DFT results

[r2SCAN+SOC] orthorhombic AgCu2AuSn2 [Cmcm]: electronic DOS in a window of about ±0.4 eV centered on the Fermi energy = 0.308 states/eV per atom
[TASK] (001) monoclinic FrGaS2 surface [C2/c], t_film = 10.9 Å: computed lowest direct bandgap = 4.221 eV
[GGA-PBEsol] monoclinic Sn2Si5C [Pm], neutral Sn antisite on the Si site (site 4 of 5), supercell size: 32 atoms: electronic DOS in a window of about ±0.4 eV centered on the Fermi energy = 0.279 states/eV per atom
[optB88-vdW] orthorhombic PdSi2P3 [Imm2], neutral Si self-interstitial, supercell size: 30 atoms (remark: doubtful: the average over energy may be far from the value at the Fermi level itself, and can even change the other way): electronic DOS in a window of about ±0.4 eV centered on the Fermi energy = 0.162 states/eV per atom
[GGA-PBEsol] hexagonal LaNiBi [P63/mmc]: electronic DOS in a window of about ±0.4 eV centered on the Fermi energy = 0.553 states/eV per atom
[GGA-PBEsol] orthorhombic MoPd2Ge3 [Pmc21]: electronic DOS in a window of about ±0.4 eV centered on the Fermi energy = 0.302 states/eV per atom, polycrystalline shear modulus in the Voigt-Reuss-Hill approximation = 78.06 GPa, isotropic Young's modulus in the Voigt–Reuss–Hill (VRH) scheme = 203.1 GPa, Poisson's ratio (Voigt–Reuss–Hill average) = 0.301, aggregate compressional wave velocity V_P = 5.400 km/s, polycrystalline transverse sound velocity = 2.882 km/s
[HSE] (100) tetragonal Cu8Si surface [I4/mmm], t_film = 3.8 Å: electronic DOS in a window of about ±0.2 eV centered on the Fermi energy = 0.270 states/eV per atom
[GGA-PBEsol] CaRh2GaGe [I4mm], (100) surface, 6.2 Å film: workfunction = 4.10 eV